Simulation summary

Within EAM (force field), rhombohedral Ni₄Co₂Fe [No. 166] is found to have a B0 of 167 GPa.
InSc3O6 [R3] was studied in DFT (PBEsol), where its B0 equals 181 GPa.
Y2Sc2AlInN6 [C2] was studied in SevenNet-0 (machine-learned potential), where its B0 equals 176 GPa.
FePtNi [P3m1] was studied in EAM (force field), where its B0 equals 170 GPa.
HfZrTiSiO8 [Imm2] was studied in DFT (PBEsol), where its B0 equals 225 GPa.
ZrPtGe2 [Pmn21] was studied in PET-MAD-S 1.6 (machine-learned potential), where its B0 equals 111 GPa.
Na7LiSe4 [P-43m] was studied in r2SCAN+D3(BJ), where its B0 equals 29 GPa.
tetragonal Sc₂PBrCl₂ [No. 123] was studied in PET-MAD-S 1.6 (machine-learned potential), where its B0 equals 66 GPa.
monoclinic SnNi₂Pd₄Ge₂ [No. 6] was studied in MACE-MPA-0 (machine-learned potential), where its B0 equals 143 GPa.
Within DFT (PBEsol), alpha-W is found to have a B0 of 324 GPa. Experiment gives W (Im-3m) a bulk modulus of 323.2 GPa (298 K, isothermal).
InGa4Al3As8 [Pm] was studied in PET-OMat-S (machine-learned potential), where its B0 equals 61 GPa.
orthorhombic K₂Rb₂OBr₂ [No. 44] was studied in DFT (PBE), where its B0 equals 14 GPa.